| Compound | Symmetry | System | Theory | Remark | Result |
|---|---|---|---|---|---|
| trigonal Ir1 Mo1 O6 Ru1 | P3m1, #156 | +1% biaxial strain in the (0001) plane | PBEsol+U | - | net moment 0.22 μB per atom |
| cubic Ca1 In1 Zn2 | Fm3̄m, #225 | - | r2SCAN-L | - | energy of formation -0.24 eV per atom |
| tetragonal As1 Br1 O1 | P4/nmm, #129 | - | OFR2 | - | mean electron mass 0.26 electron masses |
| tetragonal Nb1 Sn2 V5 | P4̄m2, #115 | - | r2SCAN meta-GGA | - | calculated band gap 0.00 eV |
| monoclinic Al1 Zn3 | C2/m, #12 | +2% biaxial strain in the (010) plane, other dimensions held | r2SCAN+D4 | doubtful | energy relative to the unstrained cell 7.979 meV/atom |
| tetragonal Cu1 O4 Sr2 | I4/mmm, #139 | at 8 GPa | SCAN+rVV10 | - | volume 12.2 Å³ per atom |
| trigonal Al6 As4 P1 Sb1 | P3m1, #156 | - | DFT (PBEsol) | without LO-TO splitting | top optical phonon 426 cm⁻¹ |
| rhombohedral Ga1 Te1 Y2 | R3̄m, #166 | - | PET-MAD-S 1.6 (machine-learned potential) | - | volume 28.0 Å³ per atom |
| monoclinic Au2 In1 Sb1 | Pm, #6 | +1.5% uniaxial strain along [010] | DFT-LDA | - | calculated band gap 0.00 eV |
| TiWCrC3 | P3m1 | on the lattice of TiWTaC3 | r2SCAN meta-GGA | without LO-TO splitting | top optical phonon 643 cm⁻¹ |
| Na4Cl3Br | Pm-3m | - | DFT (PBEsol) | - | static permittivity 6.6 |
| rhombohedral Br4 Ra1 Sr1 | R3̄m, #166 | +1% biaxial strain in the (0001) plane | r2SCAN meta-GGA | - | lowest optical phonon at the zone centre (negative if imaginary) 42.39 cm⁻¹; mean electronic relative permittivity 3.039; long-wavelength refractive index (mean over directions) 1.743; birefringence (extraordinary less ordinary index) -0.001 |
| scheelite-type hafnium germanate | - | +2.4% biaxial strain in the (001) plane | DFT (PBEsol) | - | static permittivity 18.6 |
| monoclinic Na2 Se4 Sn1 Zr1 | P2/m, #10 | - | HSE06 hybrid DFT | - | energy of formation -1.19 eV per atom |
| monoclinic Li2 Se4 Sn1 Th1 | P2/m, #10 | - | PET-OMat-S+D3(BJ) (machine-learned potential) | without LO-TO splitting | top optical phonon 264 cm⁻¹ |
| tetragonal As2 Hf1 Ni1 Sr1 | I4̄m2, #119 | on the lattice of SrTiNiAs2 | SCAN+rVV10 | - | calculated band gap 0.00 eV |